Sc2C [P-3m1], (10-10) surface, 11.4 Å film by PBEsol → density of states within about 0.2 eV of the Fermi energy 1.041 states/eV per atom
Fe2CoPt3, (010) film, about 11 Å thick ({110} on the underlying tetragonal axes), with Mn for the outermost Fe by PBEsol → work function φ 4.93 eV
Mg2Al2S2Se3 [P-3m1], 2D form, 1-layer slab by r2SCAN+D3(BJ) → CBM depth below vacuum 2.89 eV
Cs2FeNiC6N6 [Fm-3m], neutral vacancy on the cesium sublattice, relative to the pure elements, supercell of 32 atoms by r2SCAN+rVV10 → defect formation enthalpy ΔH_f 4.80 eV
MgHg2SSe2(010) slab [Cmc21], 10.9 Å thick film by r2SCAN+D3(BJ)-ATM → ionization energy 5.91 eV
LuO2(010) slab [C2/m], 5.3 Å thick film by PBEsol → surface energy per unit area 1.57 J/m^2
γ-trititanium pentoxide [C2/c], copper-on-titanium substitution (site 2 of 2), 1/12 substitution by r2SCAN → ΔE_sub 3.56 eV
GeSi7 [Pmma], neutral Si-on-Ge antisite, 32-atom cell by HSE06 → calculated largest energy gap near the Fermi level 1.135 eV, calculated highest occupied to lowest unoccupied eigenvalue gap 1.135 eV
ZnO2 (zinc peroxide) [Pa-3], germanium-on-zinc substitution, 1/8 substitution by r2SCAN → ΔE_sub 2.44 eV
CoTe2 (cobalt ditelluride) [C2/m] by HSE12s → density of states within about 0.2 eV of the Fermi energy 0.266 states/eV per atom
K3NaOBr2 [I4mm] by MACE-MPA-0 (machine-learned potential) → E_f -1.54 eV/atom
SiP (silicon phosphide) [R-3m], 2D form, 3-layer-thick film by rVV10 → ionization energy 5.26 eV
Mn3Fe3Co(11-20) slab [R3m], 6.1 Å thick film by PBEsol (remark: not the ground state; doubtful) → average nearest-neighbor distance ⟨d_NN⟩ 2.355 Å, film thickness (nucleus to nucleus) 4.998 Å, shortest interatomic distance d_min 2.312 Å
Ti4Sb4TeSe3 [C2] by r2SCAN → atomic volume 21.8 A^3/atom
Hf3S3Se2Te [Cm], 2D form, 2-layer-thick film by r2SCAN-L (remark: doubtful) → ionization energy 5.18 eV
ScRhCoIn(110) slab [F-43m], 8.8 Å thick film by MVS → density of states within about 0.2 eV of the Fermi energy 0.676 states/eV per atom
Ir5Co(10-10) slab [P-62m], 16.1 Å thick film by MACE-MPA-0 (machine-learned potential) (remark: not the ground state) → surface energy per unit area 2.83 J/m^2
Cs2PbSn2Te4(010) slab [C2/m], 8.8 Å thick film by r2SCAN+rVV10 → surface energy per unit area 0.36 J/m^2
Ga2AlPSb2 [P1], neutral vacancy on the gallium sublattice (site 3 of 4), calculated in a cell of 36 atoms by HSE06 → calculated largest energy gap near the Fermi level 0.387 eV, calculated highest occupied to lowest unoccupied eigenvalue gap 0.000 eV
Cd3ZnSe3Te [Cm] by Stillinger-Weber (force field) → min. optical phonon freq. at Γ (imag. as negative) 65.54 1/cm
AgGe2AsP2 [Cc] by r2SCAN → density of states within about 0.4 eV of the Fermi energy 0.113 states/eV per atom, enthalpy of mixing ΔH_mix from the Cc end members AgGe2P3 and AgGe2As3 17.05 meV per atom
Li2O (lithium oxide) [Fm-3m], (311) facet, 18.0 Å thick film by HSE06 → CBM depth below vacuum 1.17 eV
Ca2Cr2O5 [Cm], magnesium-on-chromium substitution (4-fold site), 1/8 substitution by PBEsol (remark: not the ground state; doubtful: it relaxed to a cell whose proportions differ from the given one's by over 8%) → ΔE_sub -2.74 eV
La2SiO5 (lanthanum oxyorthosilicate) [P21/c] by DD-PBE0 → calculated largest energy gap near the Fermi level 7.200 eV, calculated highest occupied to lowest unoccupied eigenvalue gap 7.200 eV [experimental value: optical gap 4.94 eV (undoped, indirect-allowed Tauc plot, diffuse reflectance)]